With PBEsol, we obtain for Co₄CuNiPt₄ (Cm) a calculated energy gap of 0.00 eV.